Computed values

low-density a-InGaZnO4 model with ρ = 4.75 g·cm⁻³, O atom (neighbours Ga at 1.79 Å (which has 3 O), Zn at 1.87 Å (3 O), In at 2.18 Å (5 O); 3.29 Å from the defect) at an O vacancy (charge +1; the missing O was bonded to 2 In and 1 Ga; nearest metals In at 1.6 Å, Ga at 1.9 Å, Zn at 2.5 Å, In at 2.8 Å and Ga at 3.0 Å); r²SCAN (remark: a learned potential made the glass; this form is never the stable one in HSE06); integrated s spin density within the atom's PAW sphere: 0.003 electrons; α minus β p-electron population in the atom's PAW sphere: 0.056 electrons